First-principles data

Calculations on ScOsGe [#189] with SevenNet-l3i5 (machine-learned potential) yield a formation enthalpy of -0.64 eV/atom.
Calculations on Sr3CaHf4Sb8 [#166] with DFT-LDA (remark: doubtful: it includes the strain energy of another functional's geometry) yield a formation enthalpy of -0.79 eV/atom.